Computed values

NaSr3 (Pm-3m, cubic)
functional: r2SCAN
shear modulus: 4 GPa
Young's modulus: 11 GPa

KLi3PbO4 (P-1, triclinic)
functional: r2SCAN
net moment: 0.0 μB/atom

CaB2C2 (I4/mcm, tetragonal)
functional: r2SCAN
computed least direct gap: 1.03 eV

BaPd3Sb (Imma)
functional: Ziman's formula (on r2SCAN's electron-phonon coupling, with PBEsol's spin-orbit correction)
rise of the phonon-limited resistivity with temperature at 300 K in r2SCAN, with any correction for spin-orbit coupling: 0.345 % per K

YRh2B2C (I4/mmm, tetragonal)
functional: r2SCAN
volume: 12 Å³/atom

Mn2GeS4 (Pnma)
functional: r2SCAN
largest atomic moment: 4.34 μB
magnetisation: 0.00 T
lead of parallel spins over the best other order: -65 meV per magnetic atom
experiment: ordered moment = 4.7 μB (orthorhombic, for Mn, 4.2 K)

MnFeSiO4 (Pnma)
functional: r2SCAN+U
net moment: 0.0 μB/atom

CuMg4O5 (I4/mmm, tetragonal)
functional: r2SCAN
bulk modulus: 173 GPa

Zn3SeS2 (Cc, monoclinic), temperature: 300, mass of: Se, mass: 32.1
functional: Boltzmann equation in r2SCAN, with Se's mass set to 32.1
share of the heat-carrying phonons' scattering that is by four-phonon collisions at 300 K by the Boltzmann equation in r2SCAN, with one element's mass changed: 21.3 %
free path beyond which half of the heat is carried at 300 K by the Boltzmann equation in r2SCAN, with one element's mass changed: 298.7 nm
lattice thermal conductivity along a at 300 K by the Boltzmann equation in r2SCAN, with one element's mass changed: 29.74 W/(m K)
lattice thermal conductivity along b at 300 K by the Boltzmann equation in r2SCAN, with one element's mass changed: 27.29 W/(m K)
lattice thermal conductivity along c at 300 K by the Boltzmann equation in r2SCAN, with one element's mass changed: 29.01 W/(m K)

DySbTe3 (R3m, rhombohedral)
functional: r2SCAN+rVV10
density: 6.67 g/cm³
energy above competing phases: 28 meV/atom

CuHg2AlS4 (I-4)
functional: HSEsol
computed least direct gap: 1.38 eV
computed band gap with spin-orbit coupling: 1.37 eV
density: 6.06 g/cm³
energy above competing phases: 5 meV/atom

Sc2OsPb (P4/mmm, tetragonal)
functional: r2SCAN
width of the hyperbolic range of photon energy: 0.00 eV
chroma C*: 2
lightness L*: 77
redness a*: 1
yellowness b*: 1
least plasma energy over polarisations: 4.55 eV